First-principles data

r2SCAN + spin-orbit coupling gives monoclinic Rb2MoO2S2 (C2/c) a spin-splitting energy ΔE (VB) of 0.00 meV, a valence-band spin-splitting strength αv of 0.00 eV Å, a spin splitting ΔCB of 0.00 meV and a conduction band spin splitting parameter αc of 0.00 eV Å.
r2SCAN meta-GGA gives orthorhombic Ni14CuAl (Amm2) a m(Al) of -0.03 Bohr magnetons.
r2SCAN meta-GGA predicts that tetragonal SrTiAsF (P4/nmm) (remark: metallic, and in good metals electrons carry most of the heat) has a K/G of 1.76, a longitudinal sound velocity of 4.95 km s⁻¹, a vt of 2.82 km s⁻¹, a Debye sound velocity vD of 3.13 km s⁻¹, a TD of 345 K and a minimum lattice thermal conductivity of 0.80 W m⁻¹ K⁻¹.
r2SCAN+rVV10 predicts that triclinic C20H20N2O8Zn (P-1) has a principal component of the electric field gradient at the nitrogen site of -7.39 ×10²¹ V/m², an EFG asymmetry parameter η at the N site of 0.26, an abs(CQ) for N of 3.65 MHz, a highest ν_NQR(N) of 2.97 MHz, a principal component of the electric field gradient at the zinc site of -2.56 ×10²¹ V/m² and an EFG asymmetry parameter η at the Zn site of 0.63.
r2SCAN meta-GGA predicts that FeNi2Pd6 (P-3) has a principal component of the electric field gradient at the palladium site of 2.85 ×10²¹ V/m², an EFG asymmetry parameter η at the Pd site of 0.48, an abs(CQ) for Pd of 45.5 MHz and a highest ν_NQR(Pd) of 13.1 MHz.
r2SCAN meta-GGA predicts that monoclinic CrNb4C2S4 (P2/m) has an average volume of chromium atoms by Bader partitioning of 9.9 Å^3, an average volume of niobium atoms by Bader partitioning of 11.8 Å^3, an average volume of carbon atoms by Bader partitioning of 11.9 Å^3 and an average volume of sulfur atoms by Bader partitioning of 21.1 Å^3.
r2SCAN meta-GGA gives rhombohedral Ta2CrMn3 (R-3m) a d ln M/d ln V of 2.84 and an incompressibility K of 161 GPa.
r2SCAN+rVV10 predicts that orthorhombic Cs2OsO5 (Fmm2) has a mh* (∥ a) of 11 mₑ, a hole effective mass along the c axis of 12 mₑ and a mh* along b of 14 mₑ.
r2SCAN+rVV10 predicts that triclinic Hg6As2Br2Cl (P-1) has a Drude plasma energy ħΩ_p of 3.80 eV, a Fermi velocity vF (rms) of 11.8 ×10⁵ m/s, an interconnect figure of merit ρλ of 43.6 ×10⁻¹⁶ Ω m², a minimum plasma frequency of 0.63 eV, a largest principal value of ωp of 6.40 eV and a product of bulk resistivity and mean free path (ρ0λ) along the optimal axis of 15.8 ×10⁻¹⁶ Ω m².
HSE06 hybrid DFT gives tetragonal Hf2Pd2AlBi (I-42d) a computed minimum direct band gap of 0.55 eV, a computed band gap with SOC of 0.55 eV and a computed spin-orbit-corrected direct band-gap energy of 0.55 eV.
r2SCAN meta-GGA predicts that orthorhombic TiIrGe (Pnma) has a (ρλ)_max (worst transport axis) of 22.6 ×10⁻¹⁶ Ω m².
r2SCAN+rVV10 gives orthorhombic HgH (Fddd) a Drude plasma energy ħΩ_p of 1.51 eV, a Fermi velocity vF (rms) of 4.74 ×10⁵ m/s, an interconnect figure of merit ρλ of 127 ×10⁻¹⁶ Ω m², a minimum plasma frequency of 0.06 eV, a largest principal value of ωp of 2.21 eV and a product of bulk resistivity and mean free path (ρ0λ) along the optimal axis of 62.4 ×10⁻¹⁶ Ω m².